DFT results

With an optimally tuned hybrid with spin-orbit coupling, we obtain for RbPaS3 (space group Pm-3m, No. 221) a calculated bandgap of 2.11 eV. Calculations on ThPtGe (space group P63/mmc, No. 194) with r²SCAN yield a formation energy of -1.19 eV/atom. With RPBE, we obtain for NaAlSnO4 (space group P-6, No. 174) (compare: mixture) a volume V from the Hammer–Hansen–Nørskov functional (RPBE) of 11.29 Å^3/atom and a formation energy computed using the RPBE functional of -1.912 eV/atom. With r²SCAN, we obtain for Ba3Au (space group R-3, No. 148) a net magnetization of 0.00 μB/atom. Calculations on Tl4BaTe3 (space group I4/mcm, No. 140) with HSE06 yield a calculated Eg^dir of 0.97 eV. With r²SCAN, we obtain for NaCl-type GdSb a net magnetization of 0.00 μB/atom. With r²SCAN, we obtain for SrCu4As2 (space group R-3m, No. 166) a net magnetization of 0.00 μB/atom. Calculations on KMo2OF5 (space group I222, No. 23) with HSE06 yield a calculated bandgap of 3.13 eV.